When WNi2 intermetallic (P6/mmm, no. 191) is calculated with DFT-LDA (remark: without LO-TO splitting), the highest-frequency Γ mode without LO–TO splitting is 337 1/cm.
When CdPbGeO4 (Pmc21) is calculated with r²SCAN+rVV10, the heat of formation is -1.09 eV per atom.
When TaW3 (P4/nmm) is calculated with HSE06 hybrid DFT, the theoretical band gap is 0.00 eV.
We ran DFT (PBEsol) on strontium aluminum oxide (SrAl2O4) (Fd-3m, no. 227) and found that its total (electronic + ionic) dielectric constant is 11.0.
We ran DFT (PBEsol) on iron tin germanide (Fe2SnGe) (P4/mmm, no. 123) and found that its mean density of states in a window of roughly ±0.2 eV centred on EF is 0.626 states/eV per atom, its Hill-averaged shear modulus GH is 54.18 GPa, its aggregate Young's modulus Y (VRH) is 147.9 GPa, its elastic tensor component C11 is 250.7 GPa, its elastic tensor component C12 is 171.4 GPa and its elastic tensor component C13 is 122.2 GPa.
When Mn2CoGe (F-43m) (-3% biaxial strain in the (001) plane) is calculated with PBEsol+SOC (remark: doubtful), the mean density of states in a window of roughly ±0.2 eV centred on EF is 0.812 states/eV per atom, the largest atomic spin magnetic moment is 3.099 Bohr magnetons and the magnitude of the largest atomic orbital magnetic moment is 0.055 Bohr magnetons.
When ScNbAl4 (F-43m) is calculated with r2SCAN meta-GGA, the ρ_calc is 4.071 g/cm^3, the ⟨dNN⟩ is 2.753 Å, the lattice parameter a is 7.374 Å and the average Nb-site bond length (16 nearest neighbors) is 3.091 Å.
When vanadium thallium fluoride (VTl2F4) (I4/mmm, no. 139) is calculated with PBEsol+DMFT, the largest paramagnetic-state d-shell local moment at long times is 2.957 Bohr magnetons and the largest unscreened (instantaneous) d-shell local moment is 2.998 Bohr magnetons.